We ran SCAN on ZrSiC2 [P63mc] (remark: doubtful: it includes the strain energy of another functional's geometry) and found that its energy of formation is -0.11 eV per atom.
We ran DFT-r2SCAN on IrCu intermetallic [R-3m] and found that its density of states within about 0.2 eV of the Fermi level is 1.130 states/eV per atom, its mean Fermi velocity is 3.803 10⁵ m/s and its energy relative to the P-1 structure is -351.1 meV/atom.